r2SCAN meta-GGA predicts that Ru3RhPt2 in P3m1 has a formation energy of 0.0 eV per atom. PET-OMAD-S (machine-learned potential) predicts that HfC12 in Fm-3m has a formation energy of 2.1 eV per atom. GGA-PBEsol gives Cs2SnF6 in Fm-3m a formation energy of -2.8 eV per atom. GGA-PBEsol gives Mg₂GaBiO₆ in R3, #146 a formation energy of -1.9 eV per atom. MACE-MPA-0+D3(BJ) (machine-learned potential) gives C₄H₁₂Br₆O₄Ta₂ in P1̄, #2 (remark: doubtful: it relaxed to a cell whose proportions differ from the given one's by over 8%) a formation energy of -0.9 eV per atom. r2SCAN meta-GGA gives Pb₄CdSeTe₄ in I4/mmm, #139 a formation energy of -0.5 eV per atom. SCAN gives TaC in P6̄2m, #189 a formation energy of -0.1 eV per atom. In the lab, TaC (Fm-3m) shows a formation enthalpy of -35 kcal/mol, or -0.759 eV/atom (298 K). r2SCAN meta-GGA gives Hf4N5 in C2/m (remark: doubtful) a formation energy of -1.9 eV per atom. r2SCAN meta-GGA predicts that BaLaTi2N5 in P4/mmm has a formation energy of -1.3 eV per atom. r2SCAN meta-GGA predicts that Hf₃Ru₂Ni in I4/mmm, #139 (I4/mmm order with 67% unlike pairs) has a formation energy of -0.7 eV per atom. RPA@r²SCAN predicts that V₂Al in Cmcm, #63 has a formation energy of -0.2 eV per atom. r²SCAN+rVV10 predicts that BaSr₂CaZr₂Ti₂O₁₂ in R3m, #160 (remark: doubtful: it includes the strain energy of another functional's geometry) has a formation energy of -3.6 eV per atom. PET-MAD-S 1.6 (machine-learned potential) predicts that V₁₁Mo in Immm, #71 has a formation energy of 0.0 eV per atom. r2SCAN meta-GGA gives ScHfPb in P4/nmm, #129 a formation energy of -0.4 eV per atom. r2SCAN meta-GGA gives WNi₇ in I4/mmm, #139 a formation energy of 0.0 eV per atom. HSE06+D3(BJ) gives SrAs4O6Br2 in I4/mmm a formation energy of -1.1 eV per atom.